First-principles data

At the GGA-PBEsol level, ZrTi2O6 in C2 (under biaxial strain of +0.75% in the (100) plane) shows a unit-cell parameter a of 10.30 Å, a cell length b of 5.772 Å, a unit-cell edge length c of 6.455 Å, a mass per unit volume of 2.448 g/cm³, a ⟨dNN⟩ of 1.824 Å and a d_min(Zr–first shell) of 1.955 Å. In experiments on unstrained ZrTi2O6 (srilankite, Pbcn), the density is 4.77 g/cm³. According to GGA-PBEsol, NbCu in P4/mmm has a volume of 14.6 Å³ per atom. According to GGA-PBE, ordered Sn0.375Si0.625 in Cm has a mean density of states in a window of roughly ±0.4 eV centred on EF of 0.109 states/eV per atom. According to PBE+D3(BJ), ordered BiOCl0.75Br0.25 in Amm2 (under biaxial strain of +3% in the (001) plane) (remark: doubtful) has a harmonic mean of the directional hole effective masses of 2.156 m_0.